First-principles data

bare W(110), ordered monolayer of the thiol C4H10S (R-SH → RS* + ½ H2, R = butyl), 4.04 molecules per nm², 2 per cell
functional: optB88-vdW on rev-vdW-DF2 geometries
remark: not checked against measurements; noisy by about 0.05 eV
work function Φ of the uncoated substrate: 5.07 eV

(111) face of bare copper, ordered monolayer of the thiol C6H5F9S (R-SH → RS* + ½ H2, R = 1H,1H,2H,2H-perfluorohexyl), Γ = 3.04 molecules nm⁻², 1/cell
functional: BEEF-vdW on rev-vdW-DF2 geometries
remark: not checked against measurements
work function Φ of the uncoated substrate: 4.97 eV

bare Mo(110), ordered monolayer of the phosphonic acid C10H6F17O3P (R-PO(OH)2 → RPO3* + H2, R = 1H,1H,2H,2H-perfluorodecyl), 2.86 molecules per nm², 1 per cell
functional: optB88-vdW on rev-vdW-DF2 geometries
remark: not checked against measurements; noisy by about 0.05 eV
work function Φ of the uncoated substrate: 4.84 eV

(110) face of bare tantalum, ordered monolayer of the carboxylic acid C19H38O2 (R-COOH → RCOO* + ½ H2, R = octadecyl), Γ = 5.21 molecules nm⁻², 2/cell
functional: rev-vdW-DF2
remark: not checked against measurements
work function Φ of the uncoated substrate: 5.04 eV

(111) face of bare silver, ordered monolayer of the thiol C11H24S (R-SH → RS* + ½ H2, R = undecyl), Γ = 3.97 molecules nm⁻², 2/cell
functional: r2SCAN+rVV10 on rev-vdW-DF2 geometries
remark: not checked against measurements
work function Φ of the uncoated substrate: 4.55 eV

(111) face of bare gold, ordered monolayer of the thiol C12H10S (R-SH → RS* + ½ H2, R = biphenyl-4-yl), Γ = 4.58 molecules nm⁻², 2/cell
functional: rev-vdW-DF2
remark: not checked against measurements; without the herringbone reconstruction
work function Φ of the uncoated substrate: 5.48 eV

(0001) face of bare ruthenium, ordered monolayer of the phosphonic acid C6H7O3P (R-PO(OH)2 → RPO3* + H2, R = phenyl), Γ = 3.97 molecules nm⁻², 2/cell
functional: optB88-vdW on rev-vdW-DF2 geometries
remark: not checked against measurements; noisy by about 0.05 eV
work function Φ of the uncoated substrate: 5.32 eV

(0001) face of bare cobalt, ordered monolayer of the alcohol C8H18O (R-OH → RO* + ½ H2, R = octyl), Γ = 4.76 molecules nm⁻², 1/cell
functional: optB88-vdW on rev-vdW-DF2 geometries
remark: not checked against measurements; noisy by about 0.05 eV
work function Φ of the uncoated substrate: 5.23 eV

clean TiN(100), ordered monolayer of the carboxylic acid C11H5F17O2 (R-COOH → RCOO* + ½ H2, R = 1H,1H,2H,2H-perfluorodecyl), Γ = 2.8 molecules nm⁻², 1/cell
functional: optB88-vdW on rev-vdW-DF2 geometries
remark: not checked against measurements; noisy by about 0.05 eV
work function Φ of the uncoated substrate: 3.20 eV